| Formula | Space group | System | Theory | Result |
|---|---|---|---|---|
| Mg4AsCl5 | P31m | S substituting for Cl (site 2 of 2), 1 in 15 | PBE0@PBE | calculated largest Eg near the Fermi energy 2.977 eV; calculated HOMO-LUMO energy gap ΔEHL 1.036 eV; net magnetic moment of the simulation cell (spin only) 1 μ_B; max. atomic spin moment ms 0.190 μ_B |
| GeSi3Sn2 | Imm2, #44 | Co substituting for Si (next to 4 Sn), site fraction 1/15 | GGA-PBEsol | energy of substitution 1.41 eV |
| NiAs-type CuSn | - | - | GGA-PBE | DOS near EF (about ±0.4 eV) 0.315 states/eV per atom |
| cadmium zinc lead oxide CdZnPbO4 | Pmma, #51 | - | GGA-PBE | lattice parameter a 6.358 Å; b lattice parameter 3.415 Å; lattice parameter c 9.109 Å; ρ_calc 7.540 g/cm3; avg. NN distance rNN 2.091 Å; mean Pb–neighbor distance (6 nearest neighbors) 2.242 Å |